HfTi2 (C2/m), (100) surface, 10.6 Å film / PBE / density of states within about 0.2 eV of the Fermi level: 1.387 states/eV per atom